We ran r²SCAN on LaRh3Sb (space group Cmcm) and found that its electronic density of states N(EF) with SO coupling is 0.61 per eV per atom.
When the Pt-Au compound PtAu8 (space group I4/mmm) is calculated with r²SCAN, the electronic density of states N(EF) with SO coupling is 0.29 per eV per atom.
We ran r²SCAN on the V-Pt-Zn compound VPt4Zn3 (space group P4/mmm) and found that its electronic density of states N(EF) with SO coupling is 0.36 per eV per atom and its cohesive energy including spin-orbit coupling is 4.31 eV atom⁻¹.
We ran r²SCAN on Heusler TmPd2Sn and found that its electronic density of states N(EF) with SO coupling is 0.42 per eV per atom.
When RbMnHfS3 (rubidium manganese hafnium sulfide) (space group Cmcm) is calculated with r²SCAN, the electronic density of states N(EF) with SO coupling is 0.21 per eV per atom and the cohesive energy including spin-orbit coupling is 4.65 eV atom⁻¹.
When the Hf-Zr-Bi compound HfZr2Bi3 (space group Cmcm) is calculated with r²SCAN+rVV10, the electronic density of states N(EF) with SO coupling is 0.56 per eV per atom.
We ran r²SCAN on Mg5Au4Ga4 (space group I4/m) and found that its electronic density of states N(EF) with SO coupling is 0.30 per eV per atom.
When La2Ir5Ga2 (space group R-3m) is calculated with r²SCAN, the electronic density of states N(EF) with SO coupling is 0.55 per eV per atom.
We ran r²SCAN on the Mg-Ni-Ir-Sn compound MgNiIrSn (space group I-4m2) and found that its electronic density of states N(EF) with SO coupling is 0.35 per eV per atom.
When BaPt2GeSi (space group P4/nmm) is calculated with r²SCAN, the electronic density of states N(EF) with SO coupling is 0.47 per eV per atom.
We ran r²SCAN on HfRh6As4 (hafnium rhodium arsenide) (space group P-6m2) and found that its electronic density of states N(EF) with SO coupling is 0.48 per eV per atom.
We ran r²SCAN on Fr2AlTe3O12 (space group R-3m) and found that its electronic density of states N(EF) with SO coupling is 0.31 per eV per atom.
When La4Sn2N (space group I4/mmm) is calculated with r²SCAN, the electronic density of states N(EF) with SO coupling is 0.69 per eV per atom.
We ran r²SCAN on TlAm2F8 (thallium americium fluoride) (space group C2/m) and found that its electronic density of states N(EF) with SO coupling is 0.69 per eV per atom.
When Sr2GaSnSe5 (strontium gallium tin selenide) (space group Cmc2_1) is calculated with r²SCAN+rVV10, the electronic density of states N(EF) with SO coupling is 0.39 per eV per atom.
When the Sr-Au-Sn compound Sr3Au6Sn5 (space group Pmmn) is calculated with r²SCAN, the electronic density of states N(EF) with SO coupling is 0.37 per eV per atom.